DFT results

formula; space group; theory; remark; formation energy referenced to the R-3m phases of AgInO2 and AgInS2 [meV per atom]
Ag2In2S3O; Pm; r2SCAN; doubtful: the cell and its end members may not have kept one structure; 42.59